DFT results

At the PBEsol level, tetragonal La2Ir3CuZn4 in P-4m2 shows a shear modulus (Hill average) of 28.62 GPa, a Young's modulus (Hill average) of 79.69 GPa, an elastic constant C11 of 155.1 GPa, an elastic constant C12 of 91.75 GPa, an elastic constant C13 of 114.0 GPa and an elastic constant C33 of 171.6 GPa.
At the BLYP+D3 level, BaCF in C2/m (+4.5% shear strain between [100] and [010]) shows a calculated smallest direct gap of 3.655 eV.
At the PET-OMat-S (machine-learned potential) level, tetragonal Mg4Ni3In in P4/mmm shows a lowest optical phonon at the zone centre (negative if imaginary) of 89.58 cm⁻¹.
Experiment gives unstrained Cu2HgGeS4 (high-temperature orthorhombic, Pmn21) a band gap of 1.6 eV. According to HSE06, stannite Cu2HgGeS4 in I-42m (-2% uniaxial strain along [100]) has a calculated smallest direct gap of 1.197 eV, an energy relative to the unstrained cell of 1.287 meV/atom and a uniaxial stress, positive in tension of -1.001 GPa.
According to r²SCAN, SrRuNi3O8 in R-3m has a calculated band gap of 0.00 eV.
At the HSE06 level, monoclinic LiCdInSe3 in Cm (+3% (010) biaxial strain) shows a volume of 28.3 Å³ per atom.
At the PBEsol level, trigonal Co2Al3 in P-3m1 shows a density of 4.961 g/cm³, a mean distance to the nearest neighbour of 2.400 Å, a lattice constant a of 3.987 Å, a lattice constant c of 4.833 Å and a mean distance from the Al site to its first shell of neighbours of 2.593 Å.
At the r²SCAN level, tetragonal Pt5SnSb in P4/mmm (pressure: 12 GPa) shows a density of states within about 0.2 eV of the Fermi level of 0.378 states/eV per atom.
At the r²SCAN level, tetragonal Li3MgCr2Pd18 in I4mm (remark: not the ground state) shows a density of states within about 0.4 eV of the Fermi level of 0.947 states/eV per atom, a spin polarisation near the Fermi level of 23.38 % and a largest spin moment on one atom of 3.447 μB.
According to PBEsol, tetragonal Sr2ZnAg4Ga3 in P-4m2 has a calculated band gap of 0.00 eV.
At the PBEsol level, orthorhombic Cs3AuGe4 in Pmmn (remark: doubtful) shows a hole mass (harmonic mean over directions) of 0.398 m_e.
According to HSE06, tetragonal KMnF3 in I4/mcm (uniaxial [001] strain of +3%) (remark: not the ground state) has a calculated band gap of 3.81 eV.
At the HSE06 level, rhombohedral Cs2SrSe2O8 in R-3m shows a calculated smallest direct gap of 6.119 eV.
According to SOGGA11, MnCoFe6Pt2Ni6 in Cm has a net moment of 1.45 μB per atom.
According to r²SCAN, B3 BeTe (+2.4% axial strain along [110] at fixed cross-section) has a hole mass (harmonic mean over directions) of 0.294 m_e, an energy relative to the unstrained cell of 4.731 meV/atom and a uniaxial stress, positive in tension of 2.716 GPa.
According to TM, monoclinic MgBeSnPbAs4 in C2 (atomic ordering with C2 symmetry) (remark: doubtful: it includes the strain energy of another functional's geometry) has an energy of formation of -0.11 eV per atom.
At the BEEF-vdW level, monoclinic TiPt2Se5Te in Cm (at the lattice parameters of ZrPt2Se5Te) shows a calculated smallest direct gap of 0.309 eV.
At the HSE06 level, orthorhombic Cu2PbTe3 in Imm2 shows an energy of formation of -0.18 eV per atom.
At the HSE06+D3 level, C4H12Br4CuN2 in C2/c (at 6 GPa) shows a largest spin moment on one atom of 0.532 μB.
At the PET-OMat-S (machine-learned potential) level, Na2PbI4 in Imma (Imma order with 62% unlike pairs) shows a shear modulus (Hill average) of 9.01 GPa, a Young's modulus (Hill average) of 22.33 GPa, a highest zone-centre vibration of the computed cell of 170.2 cm⁻¹, an energy relative to the Cmmm order of 59.56 meV/atom, a Poisson's ratio (Hill average) of 0.239 and a longitudinal speed of sound in a polycrystal of 2.408 km/s.
According to OFR2, LiCu3 in Pm-3m has an energy of formation of -0.01 eV per atom.
Experimentally, TiIr (phase not stated) has a band gap of 0 eV (a metal, no gap). According to r2SCAN+SOC, CsCl-type TiIr has a calculated band gap of 0.00 eV.
At the PET-MAD-S 1.6 (machine-learned potential) level, monoclinic Hg4Cd2SeTe5 in Cm shows a lowest optical phonon at the zone centre (negative if imaginary) of 16.88 cm⁻¹.
At the MACE-MPA-0 (machine-learned potential) level, rhombohedral Hg4CdSe2Te3 in R3m shows a volume of 34.5 Å³ per atom.